Calculated properties

Al4BNPAs3 [No. 8]; DFT-PBEsol; formation energy from the elements -0.19 eV/atom
LaCuIrP2 [I-4m2]; hybrid DFT (HSE06); c33 199.7 GPa; c44 97.67 GPa; Poisson's ratio (Voigt–Reuss–Hill average) 0.272; polycrystalline P-wave velocity 5.038 km/s; polycrystalline transverse sound velocity 2.818 km/s; Debye temperature derived from elastic moduli 366.7 K
ScInNa2SeS3 [No. 6]; DFT-PBEsol (remark: doubtful); static εr 16.9
ordered Sc0.75In0.25N [No. 139], at a pressure of 1.5 GPa; AK13; calculated energy band gap 1.23 eV
Ga2BaB2O7 [No. 155]; DFT (LDA) (remark: doubtful: it includes the strain energy of another functional's geometry); formation energy from the elements -2.59 eV/atom
Lu4Ti2MgZnN2 [I4/mmm]; r2SCAN+rVV10; D(E) averaged from about 0.2 eV below to about 0.2 eV above EF 0.745 states/eV per atom
BaSrSn2N4 [I-4], +0.5% uniaxial strain along [110]; PET-MAD-S 1.6 (machine-learned potential); volume per atom 17.7 Å³/atom
In3Ni3Rh3ScY2 [No. 44]; HSE12s; D(E) averaged from about 0.4 eV below to about 0.4 eV above EF 0.435 states/eV per atom
PbCo2Sc [No. 225]; v2-sregTM; magnetization M 0.29 μB/atom
GaNb8 [No. 69]; rev-vdW-DF2 (remark: doubtful: it includes the strain energy of another functional's geometry); formation energy from the elements -0.04 eV/atom
Zn3CaO4 [No. 115]; PBEsol on HSE06 bands with spin–orbit coupling; one-third of the trace of the electron mobility tensor at room temperature 175.1 cm2/V·s; electron mobility (⊥ c, 300 K) 176.9 cm2/V·s; μn (∥ c, T = 300 K) 171.4 cm2/V·s
AlGa2Zr6 [No. 189]; DFT (r2SCAN); intrinsic resistivity at 300 K 114.2 μΩ cm